DFT results

According to r2SCAN+rVV10, the reaction Si-N + HCl → Si-Cl + H-N of one molecule with one Si-N bond in vitreous Hf2Si2O5N2 (at one 1.72 Å bond picked as typical, with the attacked Si bonded to 2 O and 2 N, and the leaving N to 3 Si at angles of 109° and 128° to the bond) (remark: barely checked against measurements; a learned potential made the glass; other bonds change too; probably about 0.2 eV too low, to judge by coupled cluster on molecules; the search is unsure in glasses with a metal; the attacked bond doesn't fully break) has a relative TS energy ΔE_TS (w.r.t. the gas-phase reactant and guest-free glass) of 2.05 eV.